Computed values

RhCoP (P4/nmm), (100) surface, 8.8 Å film / DFT (PBEsol) / calculated band gap: 0.00 eV
Sn4SbAs2 (I-42m), (101) surface, 10.5 Å film / r2SCAN meta-GGA / mean distance to the nearest neighbour: 2.723 Å / distance between the film's outermost nuclei: 9.428 Å / shortest distance between two atoms: 2.648 Å
CrNbOs12W2 (P3m1) / r2SCAN meta-GGA / calculated band gap: 0.00 eV
RuCuO4 (P21/c), (010) surface, 8.7 Å film / HSE06 hybrid DFT (remark: doubtful: it includes the strain energy of another functional's geometry) / surface energy: 0.44 J/m²
SiGe (R3), Co substituting for Si (site 3 of 4), 1 in 24 / r2SCAN meta-GGA / net spin moment of the cell: 1 μB / largest spin moment on one atom: 1.213 μB
Co3FePd2 (P3m1) / DFT (PBEsol) / magnetic moment: 1.39 μB per atom
Sr2ZnSb2 (Cmc21) / HSE06 hybrid DFT / calculated band gap: 1.00 eV
CdBiS2Cl (C2/m) / DFT (PBEsol) (remark: without LO-TO splitting) / highest zone-center phonon: 317 cm⁻¹
AlPSZn, (11-20) surface slab, ca. 13 Å thick, in the ordered crystal's own setting, outermost P sites occupied by Sb / DFT (PBEsol) / ionization energy: 5.49 eV
AuAg15In4 (P4/mmm), neutral Au-on-In antisite (site 1 of 2), 40-atom cell / EV93 / density of states within about 0.4 eV of the Fermi level: 0.291 states/eV per atom
BaY3Ru (P63/mmc), neutral Y vacancy, 30-atom cell / HSE06 hybrid DFT / density of states within about 0.4 eV of the Fermi level: 0.772 states/eV per atom
GaAl4Sb5 (I-4m2), (100) surface, 8.7 Å film / DFT (PBEsol) / ionization energy: 4.82 eV